DFT results

compound, space group, theory, me* [m0]
monoclinic MgAg2SiTeS3, Cm, DFT (PBEsol), 0.19
trigonal RbLiGeF6, P312, DFT (r2SCAN), 0.66